When thermal ALD of TiSi2 on Si-terminated C49-TiSi2(021) (axes a < c < b) from Ti(N(CH3)2)3Cp, then SiH2I2 (doses: 10 Pa for 2 s then 100 Pa for 10 s, with 5 s purges) is calculated with a mean-field microkinetic model on r2SCAN+rVV10//rev-vdW-DF2 (worse than guessing on published processes) (remark: this model missed its lab check; the model has no sink for the precursor's carbon, so any that stays limits growth; some by-products' volatility is assumed; no growth of TiSi2, with solid Si3N4 favoured; that may be false, as this functional puts deposition too far uphill), the net Si growth per cycle (100 °C) is 0.00 atoms/nm², the net Ti growth per cycle (100 °C) is 0.00 atoms/nm², the net Si growth per cycle (200 °C) is 0.00 atoms/nm², the net Ti growth per cycle (200 °C) is 0.00 atoms/nm², the net Si growth per cycle (300 °C) is 0.00 atoms/nm² and the net Ti growth per cycle (300 °C) is 0.00 atoms/nm².